CdCr2S4 thiospinel by LDA -> calculated E_g (direct) 0.60 eV
As2 Na2 O1 Ti2 (I4/mmm) by HSEsol -> E_f -1.41 eV/atom
L21 Co2MnGe by MACE-MPA-0 (a learned potential that was trained on PBE), at its own relaxed structure and not DFT's -> mean atomic volume 11.8 Å³/atom
Eu (Im-3m) by r2SCAN+D3 -> compressional wave velocity v_p 2.21 km s⁻¹, transverse speed of sound 1.29 km s⁻¹, Debye temperature (Θ_D) 119 K; vs measured: Eu (bcc, Im-3m): Debye temperature = 127 K
Au1 Cd1 Cs1 S2 (Cmme) by GGA-PBEsol -> E_f -0.73 eV/atom
α-CuN3 by AM05 (remark: it relaxed far from the starting structure) -> unit-cell parameter a 16.452 angstrom, c 5.813 angstrom; vs measured: a = 8.65, c = 5.59 Å (tetragonal, 298 K)
N1 Tb1 (Fm-3m) by LAK -> C33 322 GPa, C44 126 GPa, C66 126 GPa
cubic GeTe (Fm-3m) by BLYP -> E_f -0.03 eV/atom; vs measured: GeTe (R3m): formation enthalpy = -7.8 kcal/mol (298 K)